{"compound": "tricarbonyl(2,3-dimethylbutadiene)ruthenium adsorbed on bare TiN(100)", "system": "molecular adsorption, coverage 0.86 nm⁻²", "method": "r2SCAN+rVV10", "shortest O_ads–Ti_surf bond distance [Å]": 2.14, "shortest C_ads–Ti_surf bond distance [Å]": 2.29, "largest-magnitude change in C-O bond length on adsorption (signed) [Å]": 0.072, "largest-magnitude change in Ru-C bond length on adsorption (signed) [Å]": 0.040, "largest change in C–C bond distance upon adsorption [Å]": -0.011}